Computed values

compound, space group, case, theory, remark, result
BPSG with an atomic ratio B:P:Si = 3:2:14 (modeled as Si28B6P4O75), -, "reaction Si-O + NH3 → Si-NH2 + H-O of one molecule with one Si-O bond, representative scissile bond of 1.64 Å, attacked Si center 4-fold coordinated by O, departing O 2-fold by Si with a bond angle of 128°", r2SCAN+rVV10, "the glass is a bond-switching model; rough, as the saddle's unstable mode wasn't resolved", ΔZPE‡ relative to the separated gas molecule and glass host 0.02 eV
bare (110) face of molybdenum, -, "tricarbonyl(cycloheptatriene)molybdenum adsorbed on a full inhibitor layer of acetylacetone (enol) (bound by Hacac → C5H7O2* + ½ H2; 3.3 per nm²), less one molecule per cell,, in-plane cell area 1.54 nm²", transition-state theory on r2SCAN+rVV10, not checked against measurements; with estimated vibrations, "activation energy of non-dissociative desorption at 250 °C (Arrhenius) 1.68 eV; log10 of the pre-exponential for desorption of the adsorbed molecule without reaction, in s⁻¹, at 250 °C 20.7; 150 °C rate constant for desorption as the intact molecule, as log10(k/s⁻¹) 0.7; 250 °C rate constant for desorption as the intact molecule, as log10(k/s⁻¹) 4.6; 350 °C rate constant for desorption as the intact molecule, as log10(k/s⁻¹) 7.1"
gaseous PH2(OiPr), -, -, PBE0-D3(BJ), -, central-atom-to-ligand P-H distance 1.432 angstrom; central-atom-to-ligand P-O distance 1.631 angstrom; intrinsic atomic orbital partial charge on the central phosphorus 0.49 e; net Bader charge on the P center 1.82 e
amorphous In-Ga-O with In:Ga = 2:1, -, "Ga atom (bonded to 4 O; 2.87 Å from the defect) at an O vacancy holding one H (charge +1; as H on metal; the missing O was bonded to 3 In and 1 Ga; nearest metals In at 2.1 Å, Ga at 2.1 Å, In at 2.4 Å, In at 2.6 Å and In at 3.3 Å)", HSE06 on r2SCAN geometries, such values missed their lab check; a learned potential made the glass, ⁷¹Ga quadrupolar coupling constant C_Q 17.1 MHz
TaN, P-6m2, "free-standing 0.72 nm thick (0001) film, 5 atomic layers, both faces Ta-terminated, with 6.7 Cl atoms/nm² adsorbed in an ordered layer on the top face", r²SCAN, -, "relaxed interlayer spacing d_1,2 (layers numbered from the top) 1.437 angstrom; relaxed interlayer spacing d_2,3 (layers numbered from the top) 1.451 angstrom; relaxed interlayer spacing d_3,4 (layers numbered from the top) 1.413 angstrom"
a free-standing (110) film of 8 cation layers cut from tetragonal (P42/nmc) Hf0.5Zr0.5O2, -, "indexed on a 3.6 × 3.6 × 5.2 Å cell, Hf and Zr in alternate planes, with 2 × (O replaced by 2 F) on each face per 26 Å² cell", r2SCAN+rVV10, not checked against measurements; it may have no barrier to the lower form; only metastable; the k-mesh can miss a band edge, "surface ionization potential on the side where the vacuum level lies higher 8.01 eV; lower of the two faces' vacuum levels minus the valence band edge energy 7.94 eV; electron affinity of the surface with the higher vacuum level 3.39 eV; electron affinity (E_vac − EC), lower-E_vac surface 3.31 eV; calculated energy gap (counting any surface states) 4.63 eV"
ZrO2 in the amorphous state, -, "reaction Zr-O + H2O → Zr-OH + H-O of one molecule with one Zr-O bond, single reaction site picked for a low TS: breaking bond 1.99 Å, first shell of attacked Zr 6 O, first shell of leaving O 2 Zr, angle at leaving atom 119°", PBE0-D3(BJ) on r2SCAN+rVV10 geometries, a learned potential made the glass, calculated Eg(Γ) before the molecule arrives 6.01 eV; calculated Γ–Γ gap of the periodic cell at the reactant-complex geometry 5.80 eV
reaction Ru(acac)3(g) + 4 SiH2I2(g) → RuSi(s) + SiI4(g) + 3 CH3CHO(g) + 2 CH3CCH(g) + 2 SiI2(g) + 3 CO(g) + 9/2 H2(g), -, acac: acetylacetonate, RPBE//rev-vdW-DF2, "this method missed its lab check, putting depositions too far uphill", "electronic energy change of the reaction, ΔE 7.55 eV; reaction free energy at 200 °C with each gas at 1 bar -1.03 eV; reaction free energy at 300 °C with each gas at 1 bar -2.61 eV; reaction free energy at 400 °C with each gas at 1 bar -4.19 eV"
F-loss channel forming WH2⁻ in DEA to gaseous WH2F, -, -, r2SCAN-D4//ωB97X-D3(BJ), not checked against measurements, minimum energy thermochemically required for the reaction at 0 K 5.14 eV
disilicon dinitride oxide, "Cmc2_1, No. 36", B replacing N (B(N)), r2SCAN with HSE06 band edges, an unsure finite-size correction; a charge may not be stable; the host's gap may be too narrow, charge-state transition level (+3/+2) referenced to the VBM 0.57 eV; charge-state transition level (+3/+2) under the CBM 6.05 eV
exchange reaction Al(CH3)2Cl(g) + Zn(C2H5)2(g) → Al(C2H5)(CH3)2(g) + Zn(C2H5)Cl(g), -, -, PW6B95-D3(BJ)//ωB97X-D3(BJ), not checked against measurements, ΔH of reaction at 298 K 10.4 kJ mol⁻¹
"H/Si(100), coverage 5.1 H nm⁻², adsorbed on the clean p(2×2) buckled-dimer reconstruction", -, "removal of one surface atom as SiH2(g), 1.18 nm² slab cell", r2SCAN+rVV10, not checked against measurements; an upper bound, "energy cost of removal at the easiest site found, with any ligands abstracted from the surface 6.60 eV"
interstitial H in amorphous InGaZnO4 of low density (5.53 g/cm³), -, 168-atom sample no. 5, DD-PBE0 + transition-state theory with r2SCAN prefactors, "a learned potential made the glass; the activation energy is too high, to judge by measurements", "activation energy of the defect diffusion coefficient, charge +1, 100–400 °C 1.50 eV; Arrhenius pre-exponential of the diffusivity as log10(D0 in cm²/s), q = +1, T = 100–400 °C -1.6"
an O vacancy with added H near the interface of amorphous Al2O3 on amorphous InGa3Zn2O8, -, 5.2 Å into the amorphous Al2O3 from interface 1, r²SCAN, one site in one model; a lower structure may be missing; the passivant doesn't stay bonded at the defect; not checked against measurements, "binding energy of H relative to interstitial H at 4.1 Å into the amorphous Al2O3, positive for bound, EF at the a-InGa3Zn2O8 VBM 0.16 eV; EB, positive when bound, relative to interstitial H 4.1 Å deep in amorphous Al2O3, EF at the centre of the amorphous InGa3Zn2O8 gap 0.16 eV"
"AlN (wurtzite), B content 8.33% of cation sites", -, "(0001) film, -1% epitaxial strain, one Al44B4N48 SQS supercell, single-domain state", r2SCAN+rVV10, not checked against measurements, piezoelectric tensor element e33 1.16 C m⁻²; piezoelectric tensor element e31 -0.60 C m⁻²; piezoelectric tensor element e15 -0.32 C m⁻²; effective e31 of a clamped film -0.91 C m⁻²
reaction Ru(dmpd)2* + H* → Ru(dmpd)* + Hdmpd* on Ru(0001) precovered with 10.1 H per nm², -, "1.59 nm² cell, Hdmpd: 2,4-dimethyl-1,3-pentadiene, dmpd: 2,4-dimethylpentadienyl", RPBE//rev-vdW-DF2, "the search may have missed a lower arrangement of the layer; the path may rise further; the barrier may be too low, as DFT didn't follow the whole path; a lower path may have been missed; only an estimate, as no saddle converged", E_act vs. separately adsorbed reactants 1.41 eV
"Ne–Pt pair (neutral atoms, isolated)", -, "lowest-energy electronic solution found, interaction potential in units of the bare nucleus–nucleus Coulomb energy", scalar-relativistic r2SCAN, not checked against measurements, interatomic screening function at 0.25 Å separation 0.166; interatomic screening function at 0.3 Å separation 0.128; interatomic screening function at 0.35 Å separation 0.0997; interatomic screening function at 0.4 Å separation 0.0794; interatomic screening function at 0.45 Å separation 0.0640; interatomic screening function at 0.5 Å separation 0.0517
"methylated amorphous SiO2 (a model of SiOCH), with 2.8 Si-CH3 and 1.4 OH per nm²", -, "reaction HCOOH → O2CH* + H* (by O-H scission, opening one of the surface's Si-O bonds), 1.45 nm² cell", rev-vdW-DF2//r2SCAN+rVV10, r2SCAN+rVV10 missed its lab check on barriers; one patch of a glass that a learned potential made; the slab may have a lower form, barrier height measured from the adsorbed state 1.62 eV; energy of the transition state with respect to the separated reactants 0.89 eV
wurtzite AlN with Cr on 16.7% of the cation sites, -, "stress-free, one quasi-random Al40Cr8N48 cell", r2SCAN+rVV10, "the gap is narrow, which makes responses unsure", "mean Born effective charge of aluminum at right angles to the c axis 2.68 e; Z*33(Al), mean, with axis 3 along c 2.75 e; mean Born effective charge of chromium at right angles to the c axis 2.06 e; Z*33(Cr), mean, with axis 3 along c 1.94 e; mean Born effective charge of nitrogen at right angles to the c axis -2.58 e; Z*33(N), mean, with axis 3 along c -2.62 e"
N on O's site in amorphous In-Ga oxide (In:Ga = 1:5), -, "at an O site originally bonded to Ga at 1.91 Å, Ga at 2.06 Å, Ga at 2.07 Å, In at 2.33 Å, Fermi level at the conduction band minimum, against ½N2 and ½O2", DD-PBE0, "a learned potential made the glass; not checked against measurements, and a related check on crystals missed; a single hole may be bound too weakly; one site in one model", formation energy of the defect in the 0 charge state 4.97 eV
reactant complex (RC) of the silylation RuF5(g) + Si2H6(g) → Ru(SiH3)F4(g) + SiH3F(g), -, S = 3/2, ωB97X-D3(BJ), -, length of the Ru–F bond that is cleaved in the reaction 1.85 angstrom; Mayer bond order of the Ru–F bond broken in the reaction 0.83; distance between the two Si atoms of the breaking bond 2.33 angstrom; breaking Si–Si bond order from Mayer analysis 0.93; ruthenium–silicon distance for the bond that the reaction forms 3.03 angstrom; MBO(Ru–Si) for the bond formed during the reaction 0.23
"Br–Ta pair (neutral atoms, isolated)", -, "lowest electronic state found, unrestricted calculation", scalar-relativistic LDA, unlike r2SCAN's, net number of unpaired spins at a separation of 2 Å 2; net number of unpaired spins at a separation of 2.2 Å 2
amorphous In-Ga-O with In:Ga = 1:1, -, "O atom (bonded to 1 In and 2 Ga; 3.63 Å from the defect) at interstitial H (charge -1; as H on metal; nearest metals In at 1.7 Å, In at 2.0 Å, Ga at 3.2 Å, Ga at 3.5 Å and In at 3.5 Å)", HSE06 on r2SCAN geometries, such values missed their lab check; a learned potential made the glass; usually not the lowest form at this charge; includes a lasting rearrangement of the glass, ¹⁷O C_Q 5.06 MHz
nickel disilicide, -, "B step (close-packed, with a triangular microfacet) on the (111) surface, fluorite structure, unreconstructed, terrace ending in a whole Si-Ni-Si layer, one layer high, from the vicinal (331) surface with terraces 7.7 Å wide, third lowest-energy edge termination in PBEsol at midway chemical potentials, whose least coordinated atom is Si with 4 neighbours, with 1 more Si atom per period than the crystal and its terraces would have", RPBE on rescaled PBEsol geometries, such dipoles came out smaller than the few measured ones, step-induced dipole moment μ per edge repeat (μ > 0 lowers the work function) -0.264 D
wurtzite Zn0.67Mg0.33O with Sn on 2.08% of the cation sites and compensating vacancies on 2.08% of the cation sites, -, "stress-free, one quasi-random Zn30Mg16SnO48 cell, single domain", r²SCAN, not checked against measurements; linear only in small strains, piezoelectric tensor element e31 -0.54 C m⁻²; piezoelectric tensor element e15 -0.41 C m⁻²; effective e31 of a clamped film -1.89 C m⁻²
amorphous In-Zn-O with In:Zn = 1:1, -, "O atom (neighbours Zn at 2.05 Å (which has 4 O), In at 2.11 Å (4 O), Zn at 2.14 Å (5 O), Zn at 2.14 Å (5 O); 2.36 Å from the defect) at an O vacancy holding one H (charge -1; as H on metal; the missing O was bonded to 3 In and 1 Zn; nearest metals In at 1.7 Å, In at 2.3 Å, In at 2.5 Å, In at 2.5 Å and Zn at 3.5 Å)", r2SCAN ΔSCF, "not checked against measurements; a learned potential made the glass; it may ionize in a larger cell; metals trap two of the electrons, and in HSE06 such forms are almost never as stable as charge +1; without the cell's charged background, about 0.2 eV higher per unit of positive charge", "EB(O 1s) − ⟨EB(O 1s, defect-free film)⟩ -1.43 eV"
[Ir(NH3)6]3+ (solvent: water), -, "geometry: octahedral, multiplicity: 1", B3LYP-D4/C-PCM with no outer waters, -, highest harmonic vibrational frequency 3526 cm^-1
gas-phase ion-pair formation e⁻ + ZnCl(OtBu) → ZnCl⁻ + OtBu⁺ (rearranged) + e⁻, -, -, B2GP-PLYP-D3(BJ)//ωB97X-D3(BJ), not checked against measurements, minimum energy thermochemically required for the reaction at 0 K 7.41 eV
CHCCHC(ads) → CCHCC(ads) + H(ads) on the Ir(211) surface, -, -, RPBE//rev-vdW-DF2, -, reaction barrier measured from the adsorbed reactant 1.13 eV
a-Si3N4 with 4.3 NH2/nm² and 4.3 NH/nm², -, "reaction N-H* + MoO2Cl2 → N-MoO2Cl* + HCl at a full inhibitor layer of phenol (bound by phenol → C6H5O* + H*; 1.7 per nm²), less one molecule per cell,, in-plane cell area 1.16 nm²", r2SCAN+rVV10, one patch of a glass that a learned potential made; the slab has a lower form, QTAIM charge of the reacting N atom at the transition state -1.56 e; QTAIM charge of the reacting H atom at the transition state 0.47 e; QTAIM charge of the reacting Mo atom at the transition state 2.51 e; QTAIM charge of the reacting Cl atom at the transition state -0.74 e
gas-phase dissociation AlCl2(Me-amd) → AlCl(Me-amd) + Cl, -, "Me-amd: N,N'-dimethylacetamidinato", r2SCAN-D4//ωB97X-D3(BJ), not checked against measurements, 0 K bond dissociation energy 5.25 eV
short-circuited NiSi2(111)/ZrO2(111)/NiSi2(111) capacitor with a ferroelectric Pca2_1 film and Si-terminated electrodes, -, "6 cation layers, fluorite (C1) NiSi2 pseudomorphic to the film, single ferroelectric domain, abrupt junctions, P relative to centrosymmetric cubic fluorite", HSE06 band edges on the r2SCAN+rVV10 line-up, this method missed its lab check; the electrode is strained by up to 5.6%, electron injection barrier at the electrode from which the polarization points away 1.27 eV; electron barrier Φe at the interface with positive bound polarization charge 1.67 eV; hole injection barrier at the electrode from which the polarization points away 4.27 eV; hole barrier height for polarization directed toward the interface 3.87 eV